| formula | symmetry | method | average distance from As to its 10 nearest neighbors [angstrom] |
|---|---|---|---|
| MgHfPt2SbAs | Fdd2 | r²SCAN | 2.936 |